DFT results

compound; space group; system; theory; result
hexagonal Hf2Ta2Al3 intermetallic; P6/mmm; (10-10) surface plane, Hf-terminated, with 2 Al beneath and, on the other side, Ta2Al-terminated, with Hf beneath; r2SCAN; "averaged surface energy E_surf 2.24 J/m2; mean tensile surface stress averaged over in-plane directions 2.1 N/m"
trigonal Ba3Si6O9N4 (10-11); P3; O-terminated, with Ba beneath; r2SCAN; "averaged surface energy E_surf 1.24 J/m2; mean tensile surface stress averaged over in-plane directions 0.7 N/m"
tetragonal Y5PdAl4 intermetallic; P4/mmm; (001) surface plane, Y-terminated, with Pd beneath and, on the other side, Al-terminated, with Y, Al, Y, Al, Y and Al beneath; r2SCAN; "averaged surface energy E_surf 1.45 J/m2; mean tensile surface stress averaged over in-plane directions 0.7 N/m"
monoclinic In5Bi2Te (indium bismuth telluride); Cm; (010) surface plane, terminated by In1.5Bi1.5 (out of In2Bi2), with In3Te beneath and, on the other side, terminated by In0.5Bi0.5 (out of In2Bi2), with In3Te beneath; r2SCAN+rVV10; "averaged surface energy E_surf 0.51 J/m2; mean tensile surface stress averaged over in-plane directions -0.1 N/m"
monoclinic Ca11Al14O32 (calcium aluminum oxide); C2; (110) surface plane, CaAlO2-terminated, with 2 O beneath and, on the other side, O-terminated, with O and Ca2Al beneath; r2SCAN; "averaged surface energy E_surf 1.33 J/m2; mean tensile surface stress averaged over in-plane directions 0.1 N/m"
Mg4MnTe4Se; I-4; (132) surface, ending in Mg over Mg2MnTe4Se; r2SCAN+rVV10; "averaged surface energy E_surf 0.50 J/m2; mean tensile surface stress averaged over in-plane directions 0.2 N/m"
orthorhombic Ca2Au intermetallic; Pnma; (100) surface plane, Ca-terminated, with 2 Au beneath and, on the other side, Ca-terminated, with Ca beneath; r2SCAN; "averaged surface energy E_surf 0.60 J/m2; mean tensile surface stress averaged over in-plane directions 0.9 N/m"
tetragonal Y11In6Ge4 (yttrium indium germanide); I4/mmm; (101) surface plane, Y-terminated, with 2 In beneath and, on the other side, terminated by 2 Y, with 2 In beneath; r2SCAN; "averaged surface energy E_surf 1.17 J/m2; mean tensile surface stress averaged over in-plane directions 1.4 N/m"
Heusler ScCu2In (100); -; ScIn-terminated, with 2 Cu beneath and, on the other side, terminated by 2 Cu, with ScIn beneath; r2SCAN; "averaged surface energy E_surf 1.63 J/m2; mean tensile surface stress averaged over in-plane directions 1.9 N/m"
hexagonal NiNb3Se6 (nickel niobium selenide); P6_322; (10-11) surface plane, Se-terminated, with Se, Nb, Se, Se, Nb, Se, Se, Nb, Se and Ni beneath and, on the other side, Nb-terminated, with Se, Se, Nb, Se and Ni beneath; r2SCAN; "averaged surface energy E_surf 1.07 J/m2; mean tensile surface stress averaged over in-plane directions 0.5 N/m"
monoclinic Gd11Y5O24 (gadolinium yttrium oxide); C2; (110) surface plane, GdO2-terminated, with O, 2 Y, O, GdO2 and GdO3 beneath and, on the other side, YO3-terminated, with 2 Gd beneath; r2SCAN; "averaged surface energy E_surf 1.26 J/m2; offset of occupied surface levels above the VB edge 0.26 eV; empty surface state depth below E_C 0.56 eV; mean tensile surface stress averaged over in-plane directions 0.2 N/m"
B2 CoGa (111); -; Ga-terminated, with Co beneath and, on the other side, Co-terminated, with Ga beneath; r2SCAN; "averaged surface energy E_surf 2.00 J/m2; mean tensile surface stress averaged over in-plane directions 1.8 N/m"